Calculations on BiIn2Ni3 (P6/mmm) (under biaxial strain of +1.5% in the (0001) plane) with MACE-MPA-0 (machine-learned potential) yield a strain energy of 3.882 meV per atom and a mean biaxial stress (tension positive) of 2.200 GPa. With r2SCAN+D3(BJ), we obtain for C22H14N2 (P2_1/c) (pressurized to 3 GPa) a longest center-to-vertex distance in the C coordination polyhedron of 1.440 Å and a ΔV/V of -11.91 %. With rSCAN, we obtain for Mo2S8Zr (C2/m) a theoretical VBM–CBM gap of 0.00 eV. Calculations on AuCuPd4Sn4 (Pm) with DFT-PBEsol yield an electronic density of states near the Fermi level (within about 0.2 eV) of 0.359 states/eV per atom.